Simulation summary

[r2SCAN meta-GGA] low-density a-InGaZnO4 (ρ = 4.75 g/cm³), O atom (bonded to 1 In and 2 Zn at 1.91 to 2.06 Å), quenched, defect-free, sample ID 5 (remark: such values missed their lab check; a learned potential made the glass): quadrupole coupling C_Q of ¹⁷O = 5.31 MHz, field-gradient asymmetry η = 0.53